DFT results

| Crystal | Symmetry | Case | Method | Remark | Result |
|---|---|---|---|---|---|
| baddeleyite-type hafnium oxide | - | Rh dopant on a Hf site (Rh_Hf) | r2SCAN | the spin is unsure | number of unpaired electrons in the -5 charge state 0.0 |
| aluminum antimonide (AlSb) | - | Ag interstitial (Ag_i) | r2SCAN+rVV10 | a lower state may be missing | number of unpaired electrons in the +1 charge state 0.0; number of unpaired electrons in the 0 charge state 1 |
| InAlP2 | P-4m2 | Li on Al's site | r2SCAN | - | number of unpaired electrons in the -1 charge state 1; number of unpaired electrons in the -2 charge state 0.0 |
| rhombohedral bismuth telluride | - | vanadium dopant on a Bi site | r2SCAN+rVV10 | - | number of unpaired electrons in the 0 charge state 2; number of unpaired electrons in the -1 charge state 3; on-site magnetic moment of V in the 0 charge state, integrated over the PAW sphere 2.10 Bohr magnetons; on-site magnetic moment of V in the -1 charge state, integrated over the PAW sphere 2.56 Bohr magnetons |
| rhombohedral LaAlO3 | R-3c | interstitial Mo | r2SCAN | the spin is unsure; a lower state may be missing | number of unpaired electrons in the 0 charge state 2; number of unpaired electrons in the -1 charge state 1; number of unpaired electrons in the -2 charge state 0.0; on-site magnetic moment of Mo in the 0 charge state, integrated over the PAW sphere 1.42 Bohr magnetons; on-site magnetic moment of Mo in the -1 charge state, integrated over the PAW sphere 0.85 Bohr magnetons |
| Mg3CdTe4 | P-43m | Rh on Cd's site, an ordered alloy | r2SCAN+rVV10 | the spin is unsure | number of unpaired electrons in the +2 charge state 1; number of unpaired electrons in the +1 charge state 2; number of unpaired electrons in the 0 charge state 3; number of unpaired electrons in the -1 charge state 2; on-site magnetic moment of Rh in the +2 charge state, integrated over the PAW sphere 0.48 Bohr magnetons; on-site magnetic moment of Rh in the +1 charge state, integrated over the PAW sphere 1.14 Bohr magnetons |
| tetragonal GaAlSb2 | P-4m2 | Ge dopant on a Ga site (Ge_Ga), an ordered alloy | r2SCAN+rVV10 | - | number of unpaired electrons in the +1 charge state 0.0; number of unpaired electrons in the 0 charge state 1; on-site magnetic moment of Ge in the 0 charge state, integrated over the PAW sphere 0.11 Bohr magnetons |
| YAG (Y3Al5O12) | Ia-3d | vanadium (V, which isn't a vacancy) on Y's site | r2SCAN | - | number of unpaired electrons in the +2 charge state 0.0; number of unpaired electrons in the +1 charge state 1; number of unpaired electrons in the 0 charge state 2; number of unpaired electrons in the -1 charge state 3; on-site magnetic moment of V in the +1 charge state, integrated over the PAW sphere 1.10 Bohr magnetons; on-site magnetic moment of V in the 0 charge state, integrated over the PAW sphere 1.89 Bohr magnetons |